With HSE06 on r2SCAN+rVV10 geometries, we obtain for a free-standing (001) film of 3 cation layers cut from polar orthorhombic (Pca21) HfO2 (polar axis c, with 2 H2O taken up on each face and 1 × (H⁺ taken off on the positive face and H⁺ added on the negative face) per 26 Å² cell) (remark: not checked against measurements; sensitive to the arrangement of H; the k-mesh can miss a band edge) an electron affinity (EA) based on the bulk conduction band edge, on the face with positive polarisation charge of 0.71 eV and an E_ea relative to the bulk conduction-band edge (negatively polarised face) of 0.17 eV. With one-shot HSE06 on r2SCAN+rVV10 orbitals and geometries, we obtain for a free-standing (-101) film of 8 cation layers cut from monoclinic (P21/c) ZrO2 (with 1 HF taken up on each face per 35 Å² cell) (remark: not checked against measurements; sensitive to the arrangement of H; the k-mesh can miss a band edge) a mean electron affinity χ of the two faces, referenced to the bulk conduction band minimum of 3.04 eV. With HSE06 on r2SCAN+rVV10 geometries, we obtain for a Pca2_1 Hf0.5Zr0.5O2 (111) slab in vacuum (2 cation layers) (polar axis c, Hf and Zr in alternate planes, 1×2 cell, with 1 × (O²⁻ added on the positive face and O²⁻ taken off on the negative face) per 91 Å² cell) (remark: not checked against measurements; it may have no barrier to the lower form; only metastable; the k-mesh can miss a band edge) an electron affinity (EA) based on the bulk conduction band edge, on the face with positive polarisation charge of 2.42 eV and an E_ea relative to the bulk conduction-band edge (negatively polarised face) of 1.97 eV.